Calculated properties

Q: What does rev-vdW-DF2 give for the reaction AlH2Cl* → AlH2* + Cl* on Al/Cu-terminated η2-CuAl(001) (axes b < c < a)?
A: The Al-Cl separation at the saddle point for the dissociating bond is 3.11 Å, the imaginary frequency of the transition state (magnitude, rigid slab) is 23 cm-1, the net Bader charge on the adsorbate in the activated complex is -1.25 e and the zero-point energy contribution to the forward activation barrier is -0.03 eV.

Q: What does rev-vdW-DF2 give for the reaction Al(CH3)2Cl* → Al(CH3)2* + Cl* on Al-terminated RuAl(100) precovered with 1.9 dmbd per nm² (1.61 nm² cell, dmbd: 2,3-dimethylbutadiene) (remark: the barrier may be too high, as the path starts above the reactants' lowest state; the saddle has no imaginary mode on a rigid slab)?
A: The Al-Cl separation at the saddle point for the dissociating bond is 3.16 Å, the net Bader charge on the adsorbate in the activated complex is -0.34 e and the zero-point energy contribution to the forward activation barrier is -0.03 eV.